Simulation summary

Compound  Space group  System  Theory  Remark  Result
kesterite Cu2ZnSiS4  -  -  PET-MAD-S 1.6 (machine-learned potential)  -  bulk modulus 80 GPa
V10CuAu  No. 12  +1.5% shear, axes [010] and [100]  DFT-r2SCAN  -  theoretical band gap 0.00 eV
BiAsSb2S3Te3  No. 6  -  MN12-SX  -  reflectance at 589 nm 54.79 %; refractive index at 589 nm 5.634; extinction coefficient at 589 nm 2.417; refractive index at 193 nm 0.993; extinction coefficient at 193 nm 1.760
LaCoGa5  No. 123  -  DFT (LDA)  -  density of states within about 0.2 eV of the Fermi level 0.365 states/eV per atom
Cs3SO4H  No. 215  +2% uniaxial strain parallel to [111]  PET-OMat-S (machine-learned potential)  -  energy relative to the unstrained cell 0.898 meV/atom; uniaxial stress, positive in tension 0.552 GPa
C2H6Cd  P21/c  at 6 GPa  rVV10  -  lowest optical phonon at the zone centre (negative if imaginary) 38.96 cm⁻¹
GdSbSO2  No. 8  -  DFT-PBEsol  -  magnetic moment 1.40 μB/atom
AgMnTiS4  No. 74  -  DFT-r2SCAN  -  formation energy -1.02 eV/atom
Na4Y2ScInS8  C2/m  -  WC  -  theoretical smallest direct gap 1.104 eV
Cu6PbWSe8  No. 216  -  PET-OMAD-S (machine-learned potential)  -  volume 22.2 Å³/atom
NbMo3Se7Te  No. 156  +1% biaxial strain parallel to (0001)  HSE06+D3(BJ)  -  theoretical band gap 0.00 eV
Mg3ZnV2O8  R-3m  -  DFT-HSE06  -  largest spin moment on one atom 1.094 μB
MgGeIn2Ga2O8  No. 8  -  DFT-PBEsol  -  volume 11.8 Å³/atom
Ti2V3Rh  No. 166  same cell size and shape as Hf2V3Rh  DFT-r2SCAN  -  elastic constant C33 222.0 GPa; elastic constant C44 70.03 GPa; Poisson's ratio (Hill average) 0.296; longitudinal speed of sound in a polycrystal 5.879 km/s; transverse speed of sound in a polycrystal 3.166 km/s; elastic Debye temperature 416.6 K
Ge4S3Te  No. 15  -  PET-OMat-S (machine-learned potential)  doubtful: it relaxed to a cell whose proportions differ from the given one's by over 8%  lowest optical phonon at the zone centre (negative if imaginary) -106.3 cm⁻¹
Zn4Cu3  No. 139  -  DFT-PBEsol  -  lattice constant a 2.993 Å; lattice constant c 19.66 Å; density 8.528 g/cm³; mean distance to the nearest neighbour 2.510 Å